{"formula": "a-InGaZnO4 obtained at a quenching rate of 3 K ps⁻¹", "case": "O atom (bonded to 2 In, 1 Ga and 1 Zn; 3.05 Å from the defect) at an O vacancy (charge +2; the missing O was bonded to 1 In and 2 Ga; nearest metals Ga at 2.2 Å, In at 2.5 Å, Ga at 2.7 Å, Ga at 3.2 Å and In at 3.7 Å)", "xc": "HSE06 on r²SCAN geometries", "remark": "such values missed their lab check; a learned potential made the glass; includes a lasting rearrangement of the glass; the sign means little, as η is near 1", "NQCC C_Q for ¹⁷O [MHz]": 3.19}